DFT results

Q: What does optB86b-vdW give for CaRhFeP2 in F222?
A: The density of states within about 0.4 eV of the Fermi energy is 0.534 states/eV per atom.

Task: estimate the DFT (r2SCAN) result for a neutral cobalt-on-copper antisite defect (CoCu) in La2CoCuO6 in R-3 (40-atom host supercell) (remark: doubtful: the cells may be in different spin or electronic states, so their differences needn't come from the stated change).
Answer: density of states within about 0.4 eV of the Fermi energy 0.221 states/eV per atom, spin polarisation near the Fermi level -25.94 %, total spin magnetic moment of the cell 7.676 μB and largest on-site spin moment 2.754 μB

Task: estimate the r2SCAN+rVV10 result for sudovikovite (platinum diselenide).
Answer: density of states within about 0.4 eV of the Fermi energy 0.205 states/eV per atom

Task: estimate the DFT (r2SCAN) result for substitutional selenium on the ruthenium site (SeRu) in pyrite-type ruthenium(IV) oxide (12.5% Se doping).
Answer: density of states within about 0.4 eV of the Fermi energy 0.522 states/eV per atom

Task: estimate the DFT (r2SCAN) result for YTa7Se4 in Imm2 (widely separated impurity pair).
Answer: density of states within about 0.4 eV of the Fermi energy 0.438 states/eV per atom

Q: What does HSE12+SOC give for a neutral La vacancy in LaAl2Si2 in P-3m1 (45-atom cell)?
A: The density of states within about 0.4 eV of the Fermi energy is 0.236 states/eV per atom.

Q: What does DFT (LDA) give for substitutional tellurium on the copper site (TeCu) in Cu3AsS4 in P-43m (1 of 12 replaced)?
A: The density of states within about 0.4 eV of the Fermi energy is 0.421 states/eV per atom.

Task: estimate the DFT (LDA) result for a neutral indium interstitial (In_i) in In3Se2S2 in R3m (28-atom host supercell).
Answer: density of states within about 0.4 eV of the Fermi energy 0.200 states/eV per atom